Calculated properties

WHfCSi (R3m) by r2SCAN+rVV10 (remark: doubtful) => density of states within about 0.2 eV of the Fermi level 0.239 states/eV per atom
InAl$_{5}$N$_{6}$ (R32) by PBE0 => computed band gap 4.06 eV